DFT results

Task: estimate the PET-OMAD-S (machine-learned potential) result for MgHf3N4 (magnesium hafnium nitride) (space group Pm-3m) (under +1.2% shear between [001] and [110]).
Answer: lowest optical phonon at the zone centre (negative if imaginary) 143.7 cm⁻¹